crystal & system & theory & remark & result \\
\hline
fluorinated bixbyite Y2O3(111) with 3.1 F/nm² & ligand transfer F* + SiCl2(CH3)2 → Cl* + SiFCl(CH3)2, which hands Cl to a top Y atom (originally bonded to 3 O and 3 F), in-plane supercell area: 1.94 nm2 & ωB97M-V//r2SCAN+rVV10 & r2SCAN+rVV10 missed its lab check on barriers & activation energy from the adsorbed state 1.12 eV; TS energy relative to separated reactants 0.32 eV; reverse reaction barrier with the products still adsorbed 1.72 eV; largest cumulative energy rise from any state to a later one on the reaction and desorption pathway 1.12 eV \\
polar orthorhombic (Pca21) HfO2 with Sc on 6.25% of the cation sites and F on 3.12% of the anion sites & stress-free, one quasi-random Hf30Sc2O62F2 cell, uniform polarization reversal through the tetragonal structure & LDA & the same calculation in r2SCAN+rVV10 missed its lab check; real films switch at far lower fields & Ec (intrinsic, max. path slope, forward) 18.8 MV/cm; intrinsic coercive field from the maximum slope of the switching path, backward 17.2 MV/cm \\